Computed values

Task: estimate the ωB97M-V//ωB97X-D3(BJ) result for the gas-phase dissociative electron attachment e⁻ + InCl(NEtMe) → In(NEtMe) + Cl⁻ (remark: not checked against measurements).
Answer: thermochemical threshold energy at 0 K -1.12 eV

Task: estimate the GGA-PBEsol result for a single Ru adatom on two layers of pseudomorphic Ni on Cu(111) (remark: the added element's arrangement is assumed).
Answer: distance to the nearest Ni atom (at the easiest hop's saddle) 2.25 Å, height above the clean surface's outermost atom (at the easiest hop's saddle) 1.65 Å, Bader charge (at the easiest hop's saddle) 0.05 e and magnitude of its Hirshfeld spin moment (at the easiest hop's saddle) 2.18 μB

Task: estimate the ωB97M-V without VV10//ωB97X-D3(BJ) result for gaseous CrCp2 (name: bis(cyclopentadienyl)chromium) (remark: not checked against measurements).
Answer: mean static electronic polarizability 18.9 Å³

Q: What does a collision-limit estimate on PBE0-D3(BJ) give for the gas-phase reaction W(OMe)6 → W(OMe)5 + OMe (remark: not checked against measurements)?
A: The log10 of an upper bound on the high-pressure rate constant in s⁻¹ (200 °C) is -13.4, the log10 of an upper bound on the high-pressure rate constant in s⁻¹ (300 °C) is -7.6 and the log10 of an upper bound on the high-pressure rate constant in s⁻¹ (400 °C) is -3.5.

Q: What does HISS give for a S atom occupying an O lattice site (SO) in corundum (aluminum oxide) (total magnetic moment 1 μB for q = +1 and 0 μB for q = 0) (remark: one charge is never the lowest (negative U); such values missed their lab check)?
A: The emission width at 0 K (electron capture at charge +1) is 0.77 eV and the emission width at 0 K (hole capture at charge 0) is 0.72 eV.

Q: What does r²SCAN+rVV10 give for a free-standing Hf0.5Zr0.5O2 slab (parent phase: polar orthorhombic Pca21, orientation: (101), cation layers: 4) (polar axis: c, ordering: alternate Hf/Zr planes, supercell: 1×2, O²⁻ transferred from negative to positive face: 1 per 74 Å²) (remark: the same calculation in HSE06 missed its lab check; it may have no barrier to the lower form; only metastable; the k-mesh can miss a band edge)?
A: The ionisation energy (from the bulk band edge, polarization's positive face) is 6.72 eV and the ionisation energy (from the bulk band edge, polarization's negative face) is 6.55 eV.

Task: estimate the ωB97M(2)//PBE0-D3(BJ) result for the gas-phase reaction SiH3(NMe2) + H2O → SiH3(OH) + HNMe2 (remark: not checked against measurements; the barrier from the reactants' complex may be much higher).
Answer: activation enthalpy at 298 K (one step, from separated reactants) 64.5 kJ/mol

Task: estimate the B3LYP-D4/C-PCM with no outer waters result for aqueous [Ga(C2H4NO2)(H2O)4]²⁺ (octahedral, singlet, ligand bound by 1 O on N and 1 carbonyl O, protonated at amide N; ligand, in any protonation state: acetohydroxamate).
Answer: highest harmonic wavenumber 3794 cm-1

Q: What does HSE06 hybrid DFT give for interstitial H in amorphous In-Ga-Zn oxide (In:Ga:Zn = 3:1:1) (mean over sites) (remark: a learned potential made the glass; probably too shallow; leaves out levels buried in the valence band, so may be too shallow)?
A: The filled Kohn-Sham level of H relative to the conduction band minimum (charge -1) is -1.75 eV.

Task: estimate the ωB97M-V//ωB97X-D3(BJ) result for the gas-phase dissociative electron attachment e⁻ + Ta(OMe)2 → Ta(OMe)⁻ + OCH3 (remark: not checked against measurements; a ground state's spin is unsure).
Answer: thermochemical threshold energy at 0 K 5.14 eV

Task: estimate the rev-vdW-DF2 result for Sc-terminated ScSi(010) with one Si atom 2.1 Å below the surface replaced by I (axes c < a < b) (remark: this method missed its lab check on pure metals).
Answer: substitution energy (I taken from gaseous HI minus ½ H2, Si returned to solid Si) 1.54 eV and segregation energy (from the like site 5.4 Å deep, negative if this site is favored) -0.37 eV

Task: estimate the r²SCAN ΔSCF on r²SCAN+rVV10 geometries result for an O atom (in O2Ru; bonded to Ru) of reacted RuO4 (split into O2Ru (on Ru) and 2 × O (on Ru)) on pristine ruthenium (0001) substrate (θ = 0.99 nm⁻²) (remark: its lab check passed, but had no case like this; other products may be lower).
Answer: core-level O 1s binding energy (from the Fermi level, calibrated to one measured line) 529.27 eV

Q: What does transition-state theory on HSE06-D3(BJ)//r²SCAN+rVV10 give for the reaction Mo(CO)6 → Mo(CO)5* + CO at a full inhibitor layer of HCOOH (bound by HCOOH + NH2* → CHO2* + NH3; 4.3 per nm²) on non-crystalline Si3N4 with 4.3 surface NH2 and 4.3 surface NH per square nanometer (1.16 nm² supercell, gas pressure 10 Pa) (remark: not checked against measurements; an unconfirmed saddle; its edge-sharing tetrahedra may be unusually reactive; one patch of a glass that a learned potential made; the separated products may be too high; the slab has a lower form; with estimated vibrations)?
A: The log10 of the net rate per site in s⁻¹, ignoring competing reactions (150 °C) is -9.3, the log10 of the net rate per site in s⁻¹, ignoring competing reactions (250 °C) is -7.5 and the log10 of the net rate per site in s⁻¹, ignoring competing reactions (350 °C) is -6.3.

Task: estimate the r2SCAN meta-GGA result for an O atom (bonded to 1 In, 1 Ga and 1 Zn; 2.50 Å from the defect) at interstitial H (charge +1; as a hydroxyl; nearest metals Ga at 2.4 Å, Zn at 2.5 Å, Ga at 2.5 Å, Ga at 2.8 Å and In at 2.9 Å) in amorphous multicomponent oxide with In, Ga and Zn cations in a mole ratio of 2:2:1 (remark: not checked against measurements; a learned potential made the glass; includes a lasting rearrangement of the glass; without the cell's charged background, about 0.2 eV higher per unit of positive charge; with the core hole its sign may differ).
Answer: initial-state O 1s binding-energy shift (relative to its element's mean in the defect-free film) -0.80 eV and initial-state O 1s binding-energy shift (relative to the same atom without the defect) -0.26 eV

Task: estimate the r²SCAN+rVV10 result for Hf0.5Zr0.5O2 in the tetragonal P42/nmc structure with Al replacing 6.25% of the cations, charge-balanced by vacancies on 1.56% of the O sites (in-plane lattice fixed to the polar phase's (001) plane at +1% biaxial strain, most stable orientation of this phase, one Hf15Zr15Al2O63 special quasirandom structure) (remark: the tetragonal cell is distorted, and is tetragonal only on average).
Answer: density 7.830 g/cm³ and effective polar phonon frequency 270 cm-1

Task: estimate the HSE06 hybrid DFT result for a Si atom (bonded to 4 O at 1.61 to 1.65 Å; 1.5 Å into the amorphous SiO2 from the interface at the C face (000-1) of 4H-SiC) in a stack of SiO2 on 4H-SiC(0001) and (000-1) (remark: one small model of the interface).
Answer: intrinsic-atomic-orbital (IAO) charge of Si (ground state) 1.79 e